Calculated properties

r²SCAN predicts that Sc8C5 in C2/m has an interband ε2 at 3 eV of 8.1 and an interband ε2 at 5 eV of 6.0.
r²SCAN predicts that YNbC2 in Pnma has an interband ε2 at 3 eV of 11 and an interband ε2 at 5 eV of 8.9.
r²SCAN predicts that Mg2AgAu4Sn in R-3m, #166 has an interband ε2 at 0.5 eV of 69, an interband ε2 at 0.75 eV of 52, an interband ε2 at 1 eV of 38, an interband ε2 at 1.25 eV of 37, an interband ε2 at 1.5 eV of 32 and an interband ε2 at 2 eV of 23.
r²SCAN predicts that IrB (iridium monoboride) in P63/mmc, #194 has an interband ε2 at 0.5 eV of 11, an interband ε2 at 0.75 eV of 29, an interband ε2 at 1 eV of 32, an interband ε2 at 1.25 eV of 27, an interband ε2 at 1.5 eV of 20 and an interband ε2 at 2 eV of 14.
r²SCAN gives Hf5MoN6 in C2/m, #12 an interband ε2 at 3 eV of 6.3 and an interband ε2 at 5 eV of 3.8.
r²SCAN+rVV10 gives ZnSnBiSb in R3m an interband ε2 at 3 eV of 20 and an interband ε2 at 5 eV of 7.3.
r²SCAN predicts that AgMnSe2 in P-3m1, #164 has an interband ε2 at 0.5 eV of 59, an interband ε2 at 0.75 eV of 35, an interband ε2 at 1 eV of 11, an interband ε2 at 1.25 eV of 7.7, an interband ε2 at 1.5 eV of 4.7 and an interband ε2 at 2 eV of 4.0.
r²SCAN predicts that CaLaPt8B2 in P6/mmm, #191 has an interband ε2 at 3 eV of 15 and an interband ε2 at 5 eV of 6.7.
r²SCAN predicts that HoRu4B4 in I41/acd has an interband ε2 at 0.5 eV of 35, an interband ε2 at 0.75 eV of 21, an interband ε2 at 1 eV of 29, an interband ε2 at 1.25 eV of 35, an interband ε2 at 1.5 eV of 31 and an interband ε2 at 2 eV of 28.
r²SCAN gives YCuAl3 in Pnma, #62 an interband ε2 at 3 eV of 21 and an interband ε2 at 5 eV of 7.1.
r²SCAN+rVV10 gives TaSeS in P-3m1 an interband ε2 at 3 eV of 6.6 and an interband ε2 at 5 eV of 9.5.
r²SCAN+U predicts that Ra2AmWO6 in Fm-3m, #225 has an interband ε2 at 3 eV of 0.01 and an interband ε2 at 5 eV of 3.3.
r²SCAN predicts that MgAuO2 in Cmmm has an interband ε2 at 3 eV of 3.5 and an interband ε2 at 5 eV of 5.7.
r²SCAN predicts that Ca6Pt5Au in Immm, #71 has an interband ε2 at 3 eV of 5.2 and an interband ε2 at 5 eV of 4.1.
r²SCAN gives Co5Ni in Cmmm, #65 an interband ε2 at 0.5 eV of 69, an interband ε2 at 0.75 eV of 44, an interband ε2 at 1 eV of 30, an interband ε2 at 1.25 eV of 25, an interband ε2 at 1.5 eV of 21 and an interband ε2 at 2 eV of 18.
r²SCAN predicts that IrAuZn2 in P4/mmm, #123 has an interband ε2 at 0.5 eV of 35, an interband ε2 at 0.75 eV of 31, an interband ε2 at 1 eV of 36, an interband ε2 at 1.25 eV of 26, an interband ε2 at 1.5 eV of 22 and an interband ε2 at 2 eV of 19.
r²SCAN gives LaY3Ag4 in P4/mmm, #123 an interband ε2 at 0.5 eV of 58, an interband ε2 at 0.75 eV of 45, an interband ε2 at 1 eV of 29, an interband ε2 at 1.25 eV of 12, an interband ε2 at 1.5 eV of 9.5 and an interband ε2 at 2 eV of 6.9.
r²SCAN gives Sr3Ni2Zn4 in C2/m, #12 an interband ε2 at 3 eV of 6.7 and an interband ε2 at 5 eV of 2.8.
r²SCAN predicts that SnAs3 in Pmm2, #25 has an interband ε2 at 0.5 eV of 30, an interband ε2 at 0.75 eV of 14, an interband ε2 at 1 eV of 13, an interband ε2 at 1.25 eV of 20, an interband ε2 at 1.5 eV of 31 and an interband ε2 at 2 eV of 29.
r²SCAN gives Sc3Ni2Ge4 in C2/m, #12 an interband ε2 at 0.5 eV of 46, an interband ε2 at 0.75 eV of 32, an interband ε2 at 1 eV of 25, an interband ε2 at 1.25 eV of 24, an interband ε2 at 1.5 eV of 22 and an interband ε2 at 2 eV of 18.
r²SCAN predicts that PdCu4Al2 in I4/mmm, #139 has an interband ε2 at 3 eV of 7.7 and an interband ε2 at 5 eV of 6.0.
r²SCAN predicts that Hg (mercury) in R-3m, #166 has an interband ε2 at 0.5 eV of 0.00, an interband ε2 at 0.75 eV of 0.21, an interband ε2 at 1 eV of 2.0, an interband ε2 at 1.25 eV of 3.6, an interband ε2 at 1.5 eV of 4.5 and an interband ε2 at 2 eV of 6.9.
r²SCAN gives Y2AuSe in Cmcm, #63 an interband ε2 at 3 eV of 4.1 and an interband ε2 at 5 eV of 6.8.
r²SCAN predicts that Ca2Zn6In in P-3m1, #164 has an interband ε2 at 3 eV of 9.7 and an interband ε2 at 5 eV of 3.9.